DFT results

crystal; symmetry; theory; remark; E_f [eV atom⁻¹]
CCl3F3Sn; C2/m; LDA; doubtful: it includes the strain energy of another functional's geometry; -1.35
Mo3Pt5; Pbam; PBEsol; -; -0.25
Ru2As2TeSe; P-1; MS-B86bl; doubtful: it includes the strain energy of another functional's geometry; -0.44
MgLa3O; Pmmm; r2SCAN; -; -1.22
Au2CuPbSe4; I-42m; HSE06; -; -0.09
In3HfRh8; P3m1; BEEF-vdW; -; -0.23
ScNiGa; P-62m; r2SCAN; -; -0.69
Cs4RbKSb2; P-6m2; PBEsol; -; -0.41
La5LuAs6; C2/m; r2SCAN; -; -1.81
MgZnSe2; R3m; LDA; -; -0.94
Ga5AlN2P4; P3m1; PET-MAD-S 1.6 (machine-learned potential); -; -0.38
V5RhZn2; P-4m2; PBEsol; -; -0.14
In2CuAu3Sn3; P3m1; r2SCAN; -; -0.12
ZrCoAs; P4/nmm; RPA@r²SCAN; -; -0.22
Ag3AuCd2O8; P-1; MACE-MPA-0 (machine-learned potential); -; -0.48
AgAlTiSe4; I-4; r2SCAN; -; -0.87
FeNbF6; Fm-3m; r2SCAN; -; -2.90
Li7Nb12S24; P-1; MACE-MPA-0 (machine-learned potential); -; -1.23
TiAg3; Fm-3m; PBEsol; -; 0.07
WCo2Pt; P4/mmm; r²SCAN-L; -; 0.00
Sc2LiAgTe4; Ima2; HSE06; -; -1.15
In5N3As2; C2; PET-OMat-S (machine-learned potential); -; 0.04
NbWMoSe6; Cm; HSE06+D3(BJ); -; -0.78
Sc3Pd2Ga4; P-6; r2SCAN; -; -0.84